Simulation summary

When the (100) face of ordered CdSb₀.₅As₀.₅ (P2₁/c) is calculated with r2SCAN+rVV10, the surface energy γ is 0.56 J/m².

We ran r2SCAN+rVV10 on the (112) face of Ta₂Fe₂SnTe (P4̄m2) (NM calculation) and found that its surface energy γ is 2.45 J/m².

When the (001) surface of Ge2ON2 (Cmc21) is calculated with r²SCAN (remark: may be polar), the surface energy γ is 1.92 J/m².

When the (112̄0) face of Hf₂Te₃ (R3̄) is calculated with r2SCAN+rVV10, the surface energy γ is 0.78 J/m².

We ran r²SCAN on the (213̄1) face of TiRuGe (P6̄2m) and found that its surface energy γ is 1.97 J/m².

We ran r²SCAN on the (001) face of Sr₂CaTi₃Pd₆Sb₆ (Fdd2) and found that its surface energy γ is 0.82 J/m².

We ran r²SCAN on the (213) face of chalcopyrite zinc tin arsenide (remark: may be polar) and found that its surface energy γ is 0.81 J/m².

When the (101) face of defect chalcopyrite cadmium gallium telluride (I4̄) is calculated with r2SCAN+rVV10, the surface energy γ is 0.48 J/m².